Calculated properties

[hybrid DFT (HSE06)] vacancy on the C site near the SiO2-on-4H-SiC(11-20) interface, distance to interface 1: 5.3 Å, within 4H-SiC, site coordination: 4 Si (remark: one site in one model; shallow levels aren't counted): favoured charge state with the Fermi energy at the 4H-SiC VBM = 2 e, stable charge state at the CBM of 4H-SiC = -2 e
[r²SCAN on HSE06 geometries] m-zirconium(IV) oxide, Y_Zr-Nb_Zr associate, charge +1, spin 1/2, about C1 symmetry, nucleus: O with 1 Nb at 1.89 Å, 1 Zr at 2.23 Å and 1 Y at 2.24 Å, 2.86 Å from the atom with the most spin (remark: in a test radical the isotropic part was over 25% off the all-electron value): ¹⁷O isotropic hyperfine coupling constant = -6.50 MHz, ¹⁷O dipolar hyperfine coupling T (A∥ = a_iso + 2T) = -5.92 MHz